According to DFT-PBEsol, a Cu adatom on a pseudomorphic monolayer of Rh on Cu(111) (remark: the added element's arrangement is assumed) has a nearest-neighbor Rh distance at the lowest-energy site of 2.46 Å, a perpendicular height over the clean surface's highest atom, in the most favorable site of 1.98 Å, a Bader charge at the preferred adsorption site of 0.26 e, an abs(μ_spin) on the adatom (Hirshfeld, lowest site) of 0.00 μ_B and an energy of the hcp hollow relative to the fcc hollow of 0.000 eV. At the scalar-relativistic r²SCAN level, the Ca + Xe system (two neutral atoms in free space) (lowest state found, referenced to the free atoms) (remark: not checked against measurements) shows a potential energy of interaction with the atoms 0.25 Å apart of 10997.9 eV, a potential energy of interaction with the atoms 0.3 Å apart of 7132.3 eV, a potential energy of interaction with the atoms 0.35 Å apart of 4817.9 eV, a potential energy of interaction with the atoms 0.4 Å apart of 3392.5 eV, a potential energy of interaction with the atoms 0.45 Å apart of 2475.4 eV and a potential energy of interaction with the atoms 0.5 Å apart of 1852.1 eV. At the PBE0-D3(BJ)//ωB97X-D3(BJ) level, the gas-phase ion-pair formation e⁻ + Ru(PhEt)(C4H6) → Ru(C4H6)⁻ + PhEt⁺ + e⁻ (PhEt: ethylbenzene, ligand: butadiene) (remark: not checked against measurements) shows a reaction threshold energy from thermochemistry at 0 K of 11.20 eV. According to rev-vdW-DF2, solid Zr(mmp)2(OtBu)2 (molecular crystal, space group P212121, 4 formula units per primitive cell, an ordered model of a disordered crystal) (remark: this method missed its lab check on differences between like compounds; this functional's sublimation energies depend on the pseudopotentials) has a sublimation energy at 0 K without ZPE of 130.5 kJ/mol, a latent heat of sublimation at 298 K, estimated by subtracting 2RT from the static energy of 125.5 kJ/mol, an E(unrelaxed isolated molecule) − E(crystal per molecule) of 139.9 kJ/mol and a single-molecule energy change on optimisation in vacuo from the solid-state geometry of -9.4 kJ/mol. According to B2GP-PLYP-D3(BJ)//ωB97X-D3(BJ), gas-phase ion-pair production with cation rearrangement (e⁻ + As(O)H₂ → As(O)H⁺ + H⁻ + e⁻) (remark: not checked against measurements) has a reaction threshold energy from thermochemistry at 0 K of 9.09 eV. At the DFT-r2SCAN level, an O atom (bonded to 1 In and 2 Ga; 2.79 Å from the defect) at interstitial H (charge -1; as a hydroxyl; nearest metals Zn at 2.5 Å, Ga at 2.6 Å, In at 2.7 Å, Zn at 2.8 Å and Ga at 3.0 Å) in amorphous InGaZnO4 of low density (5.53 g/cm³) (remark: not checked against measurements; a learned potential made the glass; the structure isn't a minimum in HSE06; metals trap two of the electrons, and in HSE06 such forms are almost never as stable as charge +1; includes a lasting rearrangement of the glass; without the cell's charged background, about 0.2 eV higher per unit of positive charge; with the core hole its sign may differ) shows an initial-state O 1s binding energy relative to the average for oxygen in the defect-free film of 0.44 eV and an initial-state O 1s core-level binding energy shift relative to the same atom in the defect-free structure of 0.18 eV. According to rev-vdW-DF2//r²SCAN+rVV10, the reaction O-H* + HfCp(NMe2)3 → O-Hf(C5H5)(NMe2)2* + HNMe2 (HfCp(NMe2)3 = (cyclopentadienyl)tris(dimethylamido)hafnium) at a full inhibitor layer of pivalic acid (bound by tBuCOOH + OH* → C5H9O2* + H2O; 2.8 per nm²), less one molecule per cell, on amorphous SiO2 with 4.1 OH per nm² (1.45 nm² cell) (remark: not checked against measurements; one patch of a glass that a learned potential made; the slab has a lower form) has a reaction energy to the adsorbed products, relative to the separated reactants of -0.17 eV. At the PBEsol + Boltzmann transport with a constant mean free path level, Pt₃Ge [I4/mcm, #140] (cell and coordinates from the r²SCAN meta-GGA) (remark: not checked against measurements; the lattice has imaginary phonons at 295 K in one or more functionals) shows an orbital contribution to the transverse MR ratio (3-axis avg., B·λ = 100 T·nm) of 3.9 %, an orbital contribution to the transverse MR ratio (3-axis avg., B·λ = 1000 T·nm) of 150 %, an ordinary (orbital) longitudinal magnetoresistance averaged over three axes at a field–mean-free-path product of 100 T nm of 1.0 % and an ordinary (orbital) longitudinal magnetoresistance averaged over three axes at a field–mean-free-path product of 1000 T nm of 12 %.